Simulation summary

## the reaction CHCHO* → C2H2* + O* on Ru(10-11)
optB88-vdW//rev-vdW-DF2 results
remark: not checked against measurements
reaction energy with each species adsorbed separately: -0.89 eV